First-principles data

Task: estimate the r2SCAN ΔSCF on r2SCAN+rVV10 geometries result for a Nb atom (bonded to 5 Cl, and to O of the surface) of intact adsorbed NbCl5 on trimethylsilylated α-cristobalite SiO2(101) (2.4 OSiMe3/nm², 2.4 OH/nm²) (areal coverage of 0.61 per square nanometer) (remark: not checked against measurements; one of several forms of this termination; less sure, as electrons probably drifted into a level that the hole pulls down; less sure for a transition metal in a compound).
Answer: Nb 3d5/2 XPS peak shift in binding energy, referenced to Nb with 5 bonded Cl neighbours in NbCl5 vapour -1.74 eV and final-state component ΔE_final of the Nb 3d5/2 shift from Nb bonded to 5 Cl in NbCl5 gas -1.07 eV